According to r2SCAN+rVV10, iPrOH adsorbed on amorphous Al2O3 with 7.2 OH per nm² (coverage 0.90 per nm², intact) (remark: one small patch, and a learned potential made the glass; the surface is metastable, as it has a lower form) has a shortest bond from adsorbate O to surface Al of 1.97 Å and a largest change in C-O bond length on adsorption of 0.038 Å.